DFT results

formula; space group; case; theory; remark; result
2H-WS2; P63/mmc; N on S's site next to a vacancy of S, 2H polytype, at the measured lattice, charge +1, atom: S with 3 W at 2.37 to 2.42 Å, 3.3 Å from the defect; r²SCAN ΔSCF; such values missed their lab check, which had only other elements; "ΔEB(S 2p) relative to the perfect crystal 0.54 eV; S 2p initial-state CLS vs. defect-free bulk 0.58 eV; final-state contribution to the S 2p core-level shift relative to the perfect crystal -0.04 eV"
InGaZnO4; P2/m; Co on Ga's site, Ga and Zn ordered in rows, charge 0, spin 2, about Cs symmetry, nucleus: Co with 5 O at 1.87 to 2.16 Å, part of the defect and with the most spin; r²SCAN on HSE06 geometries; -; atomic spin population (Voronoi partitioning) 3.032 electrons